* Os (0001)/BeAl₂O₄ (100): r2SCAN+rVV10 interfacial spacing d 2.11 Å
* trigonal ZrSe₂ (0001)/trigonal Mg₄Ta₂O₉ (0001) junction: r2SCAN+rVV10 interfacial work of separation 0.37 J m-2, shortest interatomic distance across the interface 2.87 Å, interface dipole potential step ΔV -0.04 eV
* cubic MgAu (110)/rutile RuO₂ (110) junction: r2SCAN+rVV10 interfacial work of separation 2.41 J m-2, shortest interatomic distance across the interface 1.99 Å, contact potential difference (CPD) -1.23 eV
* Pnma SnS(100) on F-43m InAs(110): r2SCAN+rVV10 with HSE06 band edges barrier height for holes going from SnS to InAs 0.07 eV, barrier height for electrons going from InAs to SnS 1.00 eV